DFT results

derived from harmonic phonons (r2SCAN+U, with PBEsol+U's Born charges) predicts that orthorhombic perovskite NaMnF$_{3}$ has a harmonic heat capacity per volume at 298 K by r2SCAN+U of 2.93 MJ/(m³·K). derived from harmonic phonons (r2SCAN+U, with PBE+U's Born charges) predicts that NiSnF$_{6}$ in R$\bar{3}$, #148 has a harmonic heat capacity per volume at 298 K by r2SCAN+U of 2.64 MJ/(m³·K). r2SCAN+U predicts that layered CoLiO2 has a harmonic heat capacity per volume at 298 K by r2SCAN+U of 3.62 MJ/(m³·K). derived from harmonic phonons (r2SCAN+U, with PBEsol+U's Born charges) predicts that NaVO$_{2}$ in R$\bar{3}$m, #166 has a harmonic heat capacity per volume at 298 K by r2SCAN+U of 3.11 MJ/(m³·K). derived from harmonic phonons (r2SCAN+U, with PBE+U's Born charges) predicts that Li$_{2}$NiF$_{4}$ in Imma, #74 has a harmonic heat capacity per volume at 298 K by r2SCAN+U of 3.35 MJ/(m³·K). derived from harmonic phonons (r2SCAN+U, with PBEsol+U's Born charges) gives Li$_{2}$VO$_{3}$ in C2/m, #12 a harmonic heat capacity per volume at 298 K by r2SCAN+U of 3.58 MJ/(m³·K). derived from harmonic phonons (r2SCAN+U, with PBEsol+U's Born charges) predicts that Li$_{9}$Cr$_{2}$F$_{15}$ in P$\bar{1}$, #2 has a harmonic heat capacity per volume at 298 K by r2SCAN+U of 3.53 MJ/(m³·K). derived from harmonic phonons (r2SCAN+U, with PBEsol+U's Born charges) predicts that Li$_{3}$V$_{2}$OF$_{7}$ in Cm, #8 has a harmonic heat capacity per volume at 298 K by r2SCAN+U of 2.98 MJ/(m³·K).